DFT results

Task: estimate the r²SCAN+U result for Cs2 F12 Pu3 Rb1 (No. 166).
Answer: mean Bader charge on cesium atoms 0.94 e, mean Bader charge on rubidium atoms 0.92 e, mean Bader charge on plutonium atoms 2.29 e and mean Bader charge on fluorine atoms -0.81 e

Task: estimate the r2SCAN result for La3AuGe (P-1).
Answer: mean Bader charge on lanthanum atoms 1.08 e, mean Bader charge on gold atoms -1.56 e and mean Bader charge on germanium atoms -1.68 e

Q: What does r2SCAN give for Hf1 Mo1 Rh1 Ti1 (No. 216)?
A: The mean Bader charge on hafnium atoms is 1.32 e, the mean Bader charge on titanium atoms is 1.32 e, the mean Bader charge on molybdenum atoms is -0.90 e and the mean Bader charge on rhodium atoms is -1.74 e.

Task: estimate the r2SCAN result for Nb5 P6 Ti5 (No. 38).
Answer: mean Bader charge on titanium atoms 1.19 e, mean Bader charge on niobium atoms 0.88 e and mean Bader charge on phosphorus atoms -1.72 e

Q: What does r2SCAN give for Ba1 Co1 H6 K1 (No. 216)?
A: The mean Bader charge on potassium atoms is 0.80 e, the mean Bader charge on barium atoms is 1.50 e, the mean Bader charge on cobalt atoms is 0.44 e and the mean Bader charge on hydrogen atoms is -0.46 e.

Q: What does r2SCAN give for As1 Bi1 Pd3 (No. 71)?
A: The mean Bader charge on palladium atoms is -0.17 e, the mean Bader charge on bismuth atoms is 0.42 e and the mean Bader charge on arsenic atoms is 0.09 e.

Task: estimate the r²SCAN+rVV10 result for Bi3 Br3 Ca1 O4 (No. 107).
Answer: mean Bader charge on calcium atoms 1.60 e, mean Bader charge on bismuth atoms 1.84 e, mean Bader charge on oxygen atoms -1.27 e and mean Bader charge on bromine atoms -0.69 e

Task: estimate the r2SCAN result for Ag2 Ca1 Zn10 (No. 69).
Answer: mean Bader charge on calcium atoms 1.39 e, mean Bader charge on silver atoms -0.44 e and mean Bader charge on zinc atoms -0.05 e